Compound	Symmetry	System	Functional	Remark	Result
Hf3P2N2	R-3m	-	r²SCAN	-	modulus of rigidity (G) 88 GPa; Young's modulus 223 GPa
W31N48	P-31m	(0001) surface	r²SCAN	-	E_surf 1.82 J/m2
monoclinic HfN8Si5	No. 12	-	HSE	-	magnetic moment per atom 0.00 Bohr magnetons per atom
DyLuCu2O4	R-3m	-	optB86b-vdW	4f moments left out	magnetic moment per atom 0.00 Bohr magnetons per atom
TaW3B4	Cm	-	r²SCAN	-	atomic volume 10.5 A^3/atom
rhombohedral barium hexafluoroiridate(IV) (BaIrF6)	No. 148	-	HSE	the magnetic order is undecided	magnetic moment per atom 0.12 Bohr magnetons per atom
trigonal C6Hf6Sn4Ta3	No. 164	partner: Ru(0001), face: (0 0 1)	a learned potential, on a structure that it relaxed and DFT didn't	-	interfacial work of adhesion to (0001)-oriented ruthenium, with both relaxation and energies from an ML potential rather than DFT 3.64 J/m2
cubic AlBa2NaO4	No. 198	-	r²SCAN	-	atomic volume 16.5 A^3/atom